Formula; Case; Method; Remark; log10(reaction probability per collision from the gas) at 300 °C, site blocking by the layer ignored
HCOOH* → CHOH* + O* on Ru(0001) precovered with 5.9 CO/nm²; A = 1.02 nm²; harmonic transition-state theory on optB88-vdW//rev-vdW-DF2; "the same calculation in rev-vdW-DF2 missed its lab check on clean surfaces' barriers; any barrier to entering the layer is left out"; -4.6
the reaction MoOCl4* → MoCl4* + O* on Mo(110) precovered with 10.7 O per nm²; 1.12 nm² cell; harmonic transition-state theory on rev-vdW-DF2; "this method missed its lab check on clean surfaces' barriers; the layer has a lower arrangement that the search missed; the barrier may be far too high, as the path may not begin at the reactant's lowest pose; the layer rearranges into a higher form than its reference, and a lower one may exist; may be too fast, as any rise to the separated fragments isn't counted"; 0.0
C₂H₂* → 2 CH* on N-precovered Rh(111) (4.0 N/nm²); A = 1.01 nm²; harmonic transition-state theory on rev-vdW-DF2; "this method missed its lab check on clean surfaces' barriers; the saddle has no imaginary mode on a rigid slab; any barrier to entering the layer is left out; DFT didn't follow the whole path"; 0.0